Simulation summary

| crystal | system | method | remark | result |
|---|---|---|---|---|
| gaseous WOCl4(NCMe) | name: (acetonitrile)tetrachlorooxotungsten | ωB97X-D3(BJ) | - | Hirshfeld charge of the tungsten atom 0.64 e; Hirshfeld charge of the oxygen atom -0.23 e; Hirshfeld charge per Cl atom -0.15 e; Hirshfeld charge on the acetonitrile ligand 0.21 e |
| bare Mo(110) | reaction [C5H13O2Si]* + Ru(EtCp)2 → EtCp* + [C5H13O2Si]Ru(EtCp)* (Ru(EtCp)2 = bis(ethylcyclopentadienyl)ruthenium) at a full inhibitor layer of trimethoxy(propyl)silane (bound by Si(nPr)(OMe)3 → SiC5H13O2* + CH2O* + ½ H2; 2.0 per nm²), 1.54 nm² cell, gas at 10 Pa | transition-state theory on optB88-vdW//r2SCAN+rVV10 | not checked against measurements; from a constrained structure, not a true saddle; the final products' energy is unknown; with estimated vibrations | common logarithm of the net per-site reaction rate in s⁻¹ at 150 °C, competition from other reactions ignored -37.8; common logarithm of the net per-site reaction rate in s⁻¹ at 250 °C, competition from other reactions ignored -30.9; common logarithm of the net per-site reaction rate in s⁻¹ at 350 °C, competition from other reactions ignored -26.2 |
| gaseous c-C4H2F4 | name: 3,3,4,4-tetrafluorocyclobutene | binary-encounter-Bethe (BEB) theory on Hartree-Fock orbitals with an ωB97M-V threshold | not checked against measurements | total ionisation cross section σ_ion for 12 eV electrons 0.0173 Å²; total ionisation cross section σ_ion for 15 eV electrons 0.340 Å²; total ionisation cross section σ_ion for 20 eV electrons 1.36 Å²; total ionisation cross section σ_ion for 30 eV electrons 4.35 Å²; total ionisation cross section σ_ion for 50 eV electrons 7.89 Å²; total ionisation cross section σ_ion for 70 eV electrons 9.37 Å² |
| CCF2* dissociation to CCF* + F* at the (111) surface of iridium | - | rev-vdW-DF2 | not checked against measurements | surface reaction energy ΔE, each adsorbate in its own cell 0.75 eV |
| gas-phase dissociative ionization e⁻ + acnac → CH3C(O)CHC(CH3)NCH2⁺ + H + 2 e⁻ | parent molecule: the neutral radical of the 4-methylamino-3-penten-2-onato ligand | CCSD(T)//ωB97X-D3(BJ) | not checked against measurements | reaction threshold energy from thermochemistry at 0 K 10.05 eV |
| aqueous cleavage of the Si-Si bond of SiH3-SiH3 (a cluster model of silicon) by HF2⁻ with NH4⁺ | 3 extra waters included explicitly, relative to the preassociated etchant at 1 M, direct path without adduct, other than the lowest found | DLPNO-CCSD(T)/CBS//B3LYP-D4 plus ωB97M-V/SMD solvation | this method missed its lab check | free energy of activation ΔG_act (25 °C, max. rise from reactants or any prior minimum) 111.9 kJ/mol |
| amorphous Al2O3 between TaN(001) electrodes with 4.8 more O per nm² | Al atom (bonded to 6 O at 1.88 to 2.05 Å; 3.9 Å into the amorphous Al2O3 from the electrode's outer plane) in a stack | r2SCAN ΔSCF | atoms' shifts narrowly missed their lab check; one small model of the interface; the stack has a lower, rebuilt form; the oxide's binding energies are probably too high | XPS binding energy of Al 2p with respect to the Fermi level, calibrated to a single experimental line 75.63 eV |
| displacement of 2 H2O from [Mn(H2O)6]²⁺(aq) by C2H7NO(aq) to form [Mn(C2H7NO)(H2O)4]²⁺(aq) | ligand, in any protonation state: ethanolamine | PBE0-D3(BJ)/SMD//B3LYP-D4 with no outer waters | the same calculation in ωB97M-V/SMD missed its lab check; the method's mean absolute error on like measurements is 8.8 log units | log₁₀ K_bind (25 °C) 5.1 |